Calculated properties

Ta3Ge in P42/n by DFT (r2SCAN) => formation energy -0.33 eV/atom
LaBi5Sb2S12 in P21/m by r2SCAN+rVV10 => shear modulus 16 GPa, Young's modulus 41 GPa
La2UO6 in C2/m by hybrid DFT (HSE06) => calculated band gap 3.41 eV
LaSn in Cmcm by DFT (r2SCAN) => volume 32.3 Å³/atom
Cs2PbHf2O6 in P21/c by DFT (r2SCAN) => density 7.36 g/cm³, energy above competing phases 63 meV/atom, cohesive energy 5.76 eV/atom
Re6C3N in P-6m2 by DFT (r2SCAN) => bulk modulus 409 GPa
La3CoGa2 in P4/mmm, (102) surface by DFT (r2SCAN) => work function 2.46 eV
Ge2TeS in P21/c by r2SCAN+rVV10 => magnetic moment 0.00 μB/atom
Li2Ca6Mg3ZrS12 in Cm, (10-2) surface by r2SCAN+rVV10 => surface energy 0.61 J/m2
InRuO4 in P21/c by DFT (r2SCAN) => density 6.61 g/cm³, energy above competing phases 5 meV/atom, cohesive energy 4.71 eV/atom
CuHg2Te2I in Cmc21, interstitial hydrogen atom by the study of a defect (r2SCAN+rVV10, against HSE06's band edges) => defect's formation energy in mid-gap, under the growth that favours it 1.67 eV
W2NiRu in I4/mmm, neutral nickel vacancy, Ni-rich by DFT (r2SCAN) => formation energy 3.25 eV
ZnGa2SnN4 in Pmn21, (210) slab by DFT (r2SCAN) => surface energy 1.69 J/m2
Ni2In2Ga in P-3m1, (0001) surface, no spin by DFT-PBEsol => surface energy 1.15 J/m2
K2TiGeO5 in P4/nmm by hybrid DFT (HSE06) => calculated least direct gap 5.12 eV, calculated band gap with spin-orbit coupling 4.99 eV
Ta3Ni4Si4 in Immm, (110) slab, NSP calculation by DFT (r2SCAN) => surface energy 2.20 J/m2